| Crystal | Space group | Theory | Remark | Mixing energy relative to MgZnSSe and SnZnSSe in the P3m1 structure [meV per atom] |
|---|---|---|---|---|
| Zn<sub>3</sub>SnMg<sub>2</sub>S<sub>3</sub>Se<sub>3</sub> | P31m, No. 157 | PW91 | doubtful: it includes the strain energy of another functional's geometry | 53.16 |